DFT results

| Crystal | Symmetry | System | Theory | dNN(Os) at the dislocation core [Å] | Löwdin Q(Os), core site [e] | Distance of the lowest-energy site from the dislocation core centre [Å] | Excess Voronoi volume of the lowest-energy site, evaluated in the undecorated dislocation core [%] |
|---|---|---|---|---|---|---|---|
| W | Im-3m | Os on W's site at the 1/2⟨111⟩ screw dislocation, Burgers vector 1/2⟨111⟩, line along ⟨111⟩, one defect per 8.2 Å of line | PBEsol | 2.65 | 0.22 | 1.5 | 3.4 |